DFT results

Formula	Symmetry	Theory	Lowest optical phonon at the zone centre (negative if imaginary) [cm⁻¹]
NbAuIn	P63/mmc	DFT-PBEsol	50.82
VCu5	Cmmm	MACE-MPA-0 (machine-learned potential)	136.5